Calculated properties

When monoclinic Li<sub>2</sub>SnF<sub>4</sub> (C2/m) is calculated with r2SCAN+rVV10, the formation energy is -2.8 eV per atom. We ran r2SCAN meta-GGA on orthorhombic Li<sub>5</sub>S<sub>2</sub>Cl (Imm2) and found that its formation energy is -1.5 eV per atom. We ran r2SCAN meta-GGA on tetragonal BaAgCuS<sub>2</sub> (I-4m2) and found that its formation energy is -1.0 eV per atom. When cubic Li<sub>6</sub>AuZn (Pm-3) is calculated with r2SCAN meta-GGA, the formation energy is -0.2 eV per atom. We ran r2SCAN meta-GGA on HfOBr2 (Imm2) and found that its formation energy is -2.3 eV per atom. When cubic LiNi<sub>2</sub>Si (Fm-3m) is calculated with r2SCAN meta-GGA, the formation energy is -0.5 eV per atom. We ran r2SCAN meta-GGA on Sb2Se2S (P21/m) and found that its formation energy is -0.3 eV per atom. When orthorhombic BaO<sub>4</sub>H<sub>2</sub> (Pccn) is calculated with r2SCAN meta-GGA, the formation energy is -1.2 eV per atom. When MgHfGe2Te6 (R3) is calculated with r2SCAN+rVV10, the formation energy is -0.5 eV per atom. We ran r2SCAN meta-GGA on tetragonal Pt<sub>5</sub>AgSi (P4/mmm) and found that its formation energy is -0.3 eV per atom. When orthorhombic BaRu<sub>2</sub>Sn<sub>2</sub> (Fddd) is calculated with r2SCAN meta-GGA, the formation energy is -0.3 eV per atom. When cubic La<sub>6</sub>TlPb (Fm-3m) is calculated with r2SCAN meta-GGA, the formation energy is -0.4 eV per atom.